DFT results

Formula & System & Functional & Remark & Result \\
\hline
a-SiCN:H (21 at.% H, Si46N32C26H28) & reaction Si-H + NH3 → Si-NH2 + H2 of one molecule with one Si-H bond, at one 1.47 Å bond picked as typical, with the attacked Si bonded to 1 H, 2 N and 1 C, and the leaving H to 1 Si & transition-state theory on r2SCAN+rVV10 & not checked against measurements; the glass is a bond-switching model; other bonds change too; the highest of 2 saddles; no tunnelling or back reaction & log₁₀(k0/s⁻¹) at 25 °C, with the zero-point term absorbed into the prefactor k0 12.8; log₁₀(k0/s⁻¹) at 400 °C, with the zero-point term absorbed into the prefactor k0 12.5; log₁₀(k0/s⁻¹) at 900 °C, with the zero-point term absorbed into the prefactor k0 12.4 \\
SiO2 in the amorphous state & reaction Si-O + HBr → Si-Br + H-O of one molecule with one Si-O bond, at one 1.6 Å bond picked as typical, with the attacked Si bonded to 4 O, and the leaving O to 2 Si at an angle of 165° to the bond & transition-state theory on r2SCAN+rVV10 & not checked against measurements; a learned potential made the glass; the attacked bond doesn't fully break; no tunnelling or back reaction & log₁₀(k0/s⁻¹) at 25 °C, with the zero-point term absorbed into the prefactor k0 10.8; decadic logarithm of the rate coefficient in s⁻¹ for a molecule in the site neighbouring the bond at 400 °C -5.1; common logarithm of the rate per bond in s⁻¹ at sorption equilibrium with 1 bar of gas at 400 °C -8.9; log₁₀(k0/s⁻¹) at 400 °C, with the zero-point term absorbed into the prefactor k0 11.5; decadic logarithm of the rate coefficient in s⁻¹ for a molecule in the site neighbouring the bond at 900 °C 2.2; common logarithm of the rate per bond in s⁻¹ at sorption equilibrium with 1 bar of gas at 900 °C -2.7 \\
glassy SiO_x at x = 1.5 (Si44O66 structural model) & reaction Si-Si + HF → Si-F + H-Si of one molecule with one Si-Si bond, at one 2.33 Å bond picked as typical, with the attacked Si bonded to 1 O and 3 Si, and the leaving Si to 3 O and 1 Si at angles of 105°, 110° and 115° to the bond & transition-state theory on r2SCAN+rVV10 & not checked against measurements; the glass is a bond-switching model; other bonds change too; no tunnelling or back reaction & log₁₀(k0/s⁻¹) at 900 °C, with the zero-point term absorbed into the prefactor k0 13.7 \\
amorphous SiO2 network averaging 1/6 OH group per Si atom (model stoichiometry Si36O75H6) & reaction Si-O + NH3 → Si-NH2 + H-O of one molecule with one Si-O bond, at one 1.64 Å bond picked for a low transition state, with the attacked Si bonded to 4 O, and the leaving O to 2 Si at an angle of 120° to the bond & transition-state theory on r2SCAN+rVV10 & not checked against measurements; the glass is a bond-switching model; no tunnelling or back reaction & log₁₀(k0/s⁻¹) at 25 °C, with the zero-point term absorbed into the prefactor k0 14.0; decadic logarithm of the rate coefficient in s⁻¹ for a molecule in the site neighbouring the bond at 400 °C 6.6; common logarithm of the rate per bond in s⁻¹ at sorption equilibrium with 1 bar of gas at 400 °C 1.8; log₁₀(k0/s⁻¹) at 400 °C, with the zero-point term absorbed into the prefactor k0 13.3; decadic logarithm of the rate coefficient in s⁻¹ for a molecule in the site neighbouring the bond at 900 °C 9.3; common logarithm of the rate per bond in s⁻¹ at sorption equilibrium with 1 bar of gas at 900 °C 3.1 \\